DFT results

compound, space group, system, functional, remark, result
TiAlN₂, I4₁/amd, "I interstitial defect, lowest-energy site, I referenced to gas-phase I2", r²SCAN+rVV10 on rescaled r²SCAN geometries, "not checked against measurements; the small cell strains the interstitial, raising its energy", solution energy without ZPE correction 14.44 eV; zero-point-corrected dissolution energy (zero-point term from r²SCAN) 14.48 eV
Co (cobalt), Fm3̄m, "Si impurity on the (111) surface, surface: vicinal (332) (unreconstructed), step: B (close-packed, triangular microfacet), terrace width: 11.3 Å, line density: 1 Si/7.3 Å of step, site: substitutional Si_Co (top layer, step foot)", RPBE on rescaled PBEsol geometries, -, local magnetic moment on Si 0.1 μ_B
zinc-blende ZnTe, -, "P replacing Te, charge -1, Td symmetry, local vibrational mode: the highest of 2, 3-fold degenerate", PBEsol at r²SCAN's lattice, -, "harmonic vibrational frequency (64-site supercell, single k-point) 331 cm^-1"
"GaMe3 adsorbed on AlN(0001), with three F for every four top Al atoms", -, "molecular adsorption, coverage 1.00 nm⁻²", rev-vdW-DF2//r²SCAN+rVV10, "not checked against measurements; the slab has an unscreened polarization field; at best metastable, as a reacted form is lower in r2SCAN+rVV10; a bond of the surface opens", "energy of adsorption, negative when adsorption is favorable -1.83 eV"
W diffusion along the Σ11 (332)[1-10] symmetric tilt grain boundary in bcc Mo, -, -, DFT-PBEsol, the same calculation in r2SCAN missed its lab check, segregation energy from the energetically most favorable site in bulk molybdenum (negative if exothermic) 0.01 eV
WC (tungsten carbide), P6̄m2, "unsupported 0.71-nm-thick nanosheet with (0001) faces, made, 5-atomic-layer slab, W termination on both surfaces, ordered Cl overlayer adsorbed on the upper one at a coverage of 6.8 atoms/nm², 300 K, current ∥ [11̄00]", DFT-r2SCAN, not checked against measurements; the adsorbed atoms are so close that they probably repel and overlap, width-normalized ballistic conductance at ΔEF = -0.2 eV 4.17 G₀/nm; width-normalized ballistic conductance at ΔEF = -0.1 eV 4.42 G₀/nm; width-normalized ballistic conductance at ΔEF = +0.1 eV 4.81 G₀/nm; width-normalized ballistic conductance at ΔEF = +0.2 eV 4.55 G₀/nm
"hydroxylated m-HfO₂(1̄11) surface (OH coverage: 2.3 nm⁻² terminal, 2.3 nm⁻² bridging)", -, "band of the C-C stretch of CH3 bonded to C (mixed with the rock of CH3 bonded to C; the higher in wavenumber of 2 such; one mode per cell) at the reacting site after the step O-H* + Ru(EtCp)(dmpd) → O-Ru(EtCp)* + Hdmpd (dmpd = 2,4-dimethylpentadienyl), cell area 1.3 nm²", rev-vdW-DF2, the product may have lower forms, mean bond distance of the stretching bonds 1.527 Å
pristine W(100), -, "one impact of a neutral 25 eV He atom, incidence along the surface normal, lateral distance 1.86 Å to one W at the top and 1.99 Å to another W at the top, slab temperature 0 K", r²SCAN molecular dynamics, "one trajectory, not a mean", kinetic energy of the atoms remaining in or on the target in the last MD frame (463 fs) 4.99 eV; ΔE_pot at end of run (463 fs) 12.04 eV; accumulated damping loss E_damp to the surrounding solid at the last time step (t = 463 fs) 8.24 eV
beta-gallium oxide, -, "vacancy–Ti defect pair (V_Ga–Ti_Ga), charge +1, spin 1/2, on the Ga site with 4 O at a mean 1.84 Å and the Ga site with 4 O at a mean 1.84 Å, about C2 symmetry, nucleus: O with 2 Ga at 1.98 to 1.99 Å, with the most spin, mean of 2 alike", DFT-HSE06, the ground state is unsure; may be spin-contaminated, isotropic ¹⁷O HFCC -44.3 MHz; anisotropic ¹⁷O hyperfine coupling constant b (A∥ = a + 2b) -136 MHz; CQ(¹⁷O) -15.0 MHz; ηQ 0.29; spin density integrated over the atom's Voronoi cell 0.943 electrons; s-projected spin magnetization within the atom's PAW sphere 0.013 electrons
oxygen vacancy (V_O) in the vicinity of the Al₂SiO₅/GaN(0001) interface, -, "5.0 Å into the amorphous Al2SiO5 from interface 1, the Ga face, (0001), of GaN against Al2SiO5, total charge 0, reaction: the O vacancy + H2 → 2 H on its cations", RPBE, one path at one site in one model; may include a change elsewhere in the stack; not checked against measurements, EIS relative to neutral site + H₂(g) 0.41 eV; saddle-point energy relative to the neutral site and H₂ at infinite separation 2.11 eV; energy of the final state with respect to the neutral site plus free H₂ -0.08 eV
zinc-blende cadmium telluride, -, "Re replacing Cd, total spin moment of 4 μB in the +1 charge state and 5 μB in the 0 charge state, with a metastable structure in the +1 charge state", DFT-r2SCAN, such energies were too low in their lab check, "vertical luminescence energy for conduction-band electron capture, initial defect charge +1 0.35 eV; vertical absorption energy for exciting an electron from the defect at charge 0 to the conduction band 0.89 eV; classical (Franck-Condon) emission energy for radiative hole capture at charge 0 0.28 eV; vertical absorption energy for exciting a valence band electron to the defect at charge +1 0.82 eV"
orthorhombic antimony selenide, Pnma, "Ba replacing Sb, Wyckoff position 4c, coordinated by 6 Se at an average distance of 2.95 Å", DFT-HSE06, -, nearest-neighbor Ba-Se distance (charge state +1) 3.14 Å; magnitude of the Ba displacement from its lattice site for defect charge +1 0.75 Å; nearest-neighbor Ba-Se distance (charge state -1) 3.16 Å; magnitude of the Ba displacement from its lattice site for defect charge -1 0.53 Å
"O monovacancy near the interface of Al₂O₃-capped, In-terminated InP(001)", -, "0.1 Å into the amorphous Al2O3 from interface 1, the upper cation-terminated (001) face of InP against Al2O3, total charge 0, reaction: the O vacancy + H2 → 2 H on its cations", DFT-HSE06, one path at one site in one model; the products have a lower arrangement; not checked against measurements, "Ea,rev 1.09 eV; energy of the final state relative to the initial state -0.10 eV"
rutile titanium dioxide, P4₂/mnm, "Tc replacing Ti, charge +2, spin 1/2, about C2 symmetry, nucleus: Tc with 6 O at 1.74 to 2.12 Å, part of the defect and with the most spin", DD-PBE0 on HSE06 geometries, not checked against measurements, "⁹⁹Tc nuclear quadrupole coupling constant (NQCC), eQV_zz/h -60.7 MHz"
adsorbed layer of atomic nitrogen on the Al-terminated NiAl(100) surface, -, 10.6 at./nm² of N, RPBE on rescaled rev-vdW-DF2 geometries, the same calculation in rev-vdW-DF2 missed its lab check on pure metals; the clean slab may be magnetic, "integral adsorption energy per N atom relative to gaseous NH₃ − 3/2 H₂, negative if exothermic -0.19 eV"
"hydroxylated w-ZnO(101̄0) (3.0 terminal OH, 3.0 bridging OH and 3.0 H₂O per nm²)", -, "reaction O-H* + SiCl4 → O-SiCl3* + HCl (first ligand exchange), 1.34 nm² surface cell", RPBE//r²SCAN+rVV10, not checked against measurements; a surface atom is also pulled from its site, ΔE_rxn from the separated reactants to the separated products 1.75 eV; energy needed to release the adsorbed product into the gas phase 0.22 eV
bond-breaking step CH₃CH(CH₃)OH* → CH₃CH(CH₂)OH* + hydrogen adatom on ruthenium (0001) with a preadsorbed C₂H₅ density of 4.9 nm⁻², -, surface cell area 1.02 nm², harmonic transition-state theory on optB88-vdW//rev-vdW-DF2, "the same calculation in rev-vdW-DF2 missed its lab check on clean surfaces' barriers; the layer has a lower arrangement that the search missed; the search may have missed a lower arrangement of the layer; any barrier to entering the layer is left out; may be too fast, as any rise to the separated fragments isn't counted", "log10(reaction probability per collision from the gas) at 300 °C, site blocking by the layer ignored -6.7"
TiN(111) slab capped by a complete layer of NH in place of the next N plane, -, "Hf atom (bonded to 4 O, and to 3 N of the surface) of intact adsorbed Hf(OMe)4, at a coverage of 1.08/nm²", r²SCAN on r²SCAN+rVV10 geometries, an idealized termination, "ground-state partial charge on Hf from Bader analysis 2.56 e; Q_Bader of Hf (final state, incl. core-hole charge) 2.64 e; adsorbate's uptake of Bader electrons in response to core ionisation (overstates the charge transfer) 0.56"
hydroxyl-terminated α-Al₂O₃(0001) (15.3 μ-OH/nm²), -, "band of the bend of OH bonded to two Al (mixed with the symmetric Mo-O stretch of O bonded to two Al and Mo; the 3rd highest in wavenumber of 3 such; 2 modes per cell) at the reacting site after the step O-H* + (O)2MoF4* → (O)3MoF3* + HF (earlier: MoF6 binds at O-H and loses F as HF, then the grafted group loses F as HF to another O-H), cell area 1.4 nm²", DFT-PBEsol, such values missed their lab check in r2SCAN+rVV10; the product may have lower forms, mean harmonic wavenumber weighted by IR intensity 817 cm^-1
low quartz (silica), -, "S–B defect pair (S_O–B_Si), charge +2, spin 1/2, about C1 symmetry, nucleus: O with 1 B at 1.33 Å and 1 Si at 1.65 Å, 2.96 Å from the atom with the most spin", PBEsol on HSE06 geometries, -, isotropic ¹⁷O HFCC -7.19 MHz; anisotropic ¹⁷O hyperfine coupling constant b (A∥ = a + 2b) -3.48 MHz; CQ(¹⁷O) -5.72 MHz; spin density integrated over the atom's Voronoi cell 0.026 electrons
amorphous Al₂O₃/amorphous InGaZn₄O₇ heterostructure, -, "O atom (bonded to 1 H at 0.96 Å, 1 Zn at 1.92 Å and 1 In at 2.19 Å; bonded to the added H; 5.9 Å into the amorphous InGaZn4O7 from the interface) at Sn on Zn's site with added H (charge +1; 6.2 Å into the amorphous InGaZn4O7 from the interface) in a stack", PBEsol ΔSCF on HSE06 geometries, atoms' shifts narrowly missed their lab check; one small model of the interface; includes a wider rearrangement of the stack, "O 1s chemical shift from the average binding energy in the bulk-like region of the amorphous InGaZn₄O₇ in the absence of the defect 1.55 eV; oxygen 1s chemical shift excluding final-state screening, referred to the average photoemission line inside the amorphous InGaZn₄O₇ film without the defect 0.66 eV; O 1s final-state shift, referenced to the mean peak position in the interior of the pristine amorphous InGaZn₄O₇ 0.89 eV"
"Ta(NMe2)5 adsorbed on Si(111), with one Cl on each top Si atom", -, "coverage 0.87 per nm², intact", HSE06-D3//r²SCAN+rVV10, "not checked against measurements; the gap nearly closes, so it's sensitive to the cell and method", "energy of adsorption, negative when adsorption is favorable -0.69 eV"
monoclinic zirconia, -, "Sn replacing Zr, charge -1, spin 1/2, about C1 symmetry, nucleus: Zr with 7 O at 2.07 to 2.27 Å, 3.52 Å from the atom with the most spin", DD-PBE0 on HSE06 geometries, this charge is never the stable one; the isotropic part is numerically unsure by about 3 MHz; the isotropic part lacks core polarization, ⁹¹Zr Fermi contact term A_iso 4.34 MHz
reaction Ir(C2H4)2(acac)(g) + 43/2 O3(g) → Ir(s) + 7 CO2(g) + 2 CO(g) + 43/2 O2(g) + 15/2 H2O(g), -, acac: acetylacetonate, ωB97M-V with measured sublimation enthalpies, this method missed its lab check, reaction enthalpy at 298 K -86.80 eV
HfZrO₄ (HZO), Pc, "H–Al defect pair (Hᵢ–Al_Hf), polar orthorhombic phase, Hf and Zr in alternate (001) planes, charge +1, spin 1/2, about C1 symmetry, nucleus: Zr with 7 O at 2.04 to 2.29 Å, 2.28 Å from the atom with the most spin", DD-PBE0 on HSE06 geometries, "a lower, rearranged state exists", ⁹¹Zr nuclear quadrupole coupling constant (NQCC) -35.1 MHz; spin density integrated over the atom's Voronoi cell -0.009 electrons
AlAs (aluminum arsenide), F4̄3m, "pulled along [100] under a steady isostatic pressure of 4 GPa, otherwise free to deform, stress and strain zeroed after pressurization", DFT-r2SCAN, past the first instability in r2SCAN, effective elastic modulus of the slowest sound wave at tensile strain ε = 27.5% -1.1 GPa; effective elastic modulus of the slowest sound wave at tensile strain ε = 30% -2.2 GPa
bare GaN(10-10), -, "F atom (bonded to Xe, and to Ga of the surface) of intact adsorbed XeF2, coverage 1.01 per nm²", r²SCAN ΔSCF on r²SCAN+rVV10 geometries, "not checked against measurements; at best metastable, as a reacted form is lower; less sure, as electrons probably drifted into a level that the hole pulls down", chemical shift ΔEb of the fluorine 1s binding energy relative to fluorine bonded to xenon in XeF₂ vapour -1.70 eV; final-state effect on the F 1s core-electron binding energy shift from F bonded to Xe in gaseous XeF₂ -2.49 eV
third transition state in the aqueous cleavage of the Si-Si bond of Si(OH)3-Si(SiH3)(GeH3)2 (a cluster model of SiGe) by HF2⁻, -, "3 further explicit waters, etchant at 1 mol/L, associative path; at this point: H transfer", B3LYP-D4/C-PCM, -, Si–Si_LG distance (LG: leaving group) 4.737 Å; imaginary frequency magnitude 846 cm^-1
the gas-phase protolysis SiH(N(CH3)2)3 + HCOOH → Si(N(CH3)2)3(OCHO) + H2, -, -, transition-state theory with Eckart tunneling on ωB97M-V//ωB97X-D3(BJ), this method missed its lab check on rates, log10 of the per-collision reaction probability at 100 °C in the high-pressure limit -21.7; log10 of the per-collision reaction probability at 200 °C in the high-pressure limit -18.4; log10 of the per-collision reaction probability at 300 °C in the high-pressure limit -16.3; log10 of the per-collision reaction probability at 400 °C in the high-pressure limit -14.8
reaction Ti(CH3CH(CH3)O)4(g) → Ti(s) + 4 C2H2(g) + 4 CO(g) + 10 H2(g), -, -, rev-vdW-DF2, "this method missed its lab check, putting depositions too far uphill", "electronic reaction energy ΔEr 24.78 eV; ΔG_rxn (200 °C, each gas at 1 bar) 10.69 eV; ΔG_rxn (300 °C, each gas at 1 bar) 8.33 eV; ΔG_rxn (400 °C, each gas at 1 bar) 5.95 eV"
the reaction Al(CH3)2Cl* → Al(CH3)Cl* + CH3* on Al-terminated γ-TiAl(110) precovered with 4.4 N(CH3)2 per nm², -, 1.37 nm² cell, RPBE//rev-vdW-DF2, "the reactant is unbound in this method, so this means little", activation barrier relative to the adsorbed reactant 2.65 eV
amorphous indium gallium oxide with an atomic In:Ga ratio of 1:5, -, "Ga atom (bonded to 5 O; 2.40 Å from the defect) at interstitial H (charge +1; as a hydroxyl; nearest metals Ga at 2.4 Å, Ga at 2.5 Å, Ga at 2.7 Å, Ga at 2.7 Å and In at 3.5 Å)", DFT-r2SCAN, such values missed their lab check; a learned potential made the glass; includes a lasting rearrangement of the glass, ⁷¹Ga quadrupolar coupling constant C_Q -15.1 MHz; asymmetry parameter η of the electric field gradient tensor 0.56